| Formula | Symmetry | Theory | Remark | Result |
|---|---|---|---|---|
| RuV | P4/mmm, #123 | hybrid DFT (HSE06) | - | energy of formation -0.34 eV per atom |
| Si5Se7 | C2/m | DFT (r2SCAN) | doubtful: it relaxed to a cell whose proportions differ from the given one's by over 8%; without LO-TO splitting | top optical phonon 391 cm⁻¹ |